DFT (r2SCAN) gives Ra2SiO4 (Pnma) an energy to release solid SiO2 of 2.92 eV per formula unit of SiO₂. DFT (r2SCAN) gives beta-Yb2Si2O7 an energy to release solid SiO2 of 0.34 eV per formula unit of SiO₂. DFT (r2SCAN) gives Ra3SrSi2O8 (P-3m1) (remark: the crystal is unstable) an energy to release solid SiO2 of 1.58 eV per formula unit of SiO₂.